Computed values

Compound & Space group & System & Method & Result \\
\hline
Nb10Mo & C2/m & at 2 GPa & r²SCAN & longest distance from Mo to its first shell of neighbours 2.837 Å; change in volume -1.084 % \\
orthorhombic Mo$_{4}$Cu$_{3}$ & #69 & uniaxial strain ε = +3.6% along [001] & r²SCAN & longest distance from Mo to its first shell of neighbours 3.076 Å; mean transverse strain -1.104 % \\